{"formula": "MgSc2YZn4", "sg": "R-3m", "xc": "DFT-r2SCAN", "absorption of a small sphere in water (400 to 700 nm) [μm²/μm³]": 17, "absorption of a small sphere in water (700 to 1350 nm) [μm²/μm³]": 7.3}